Simulation summary

[HSE06] NiCuAl2 (#225), (110) surface, 8.2 Å film (remark: doubtful: it includes the strain energy of another functional's geometry): surface energy = 1.40 J/m2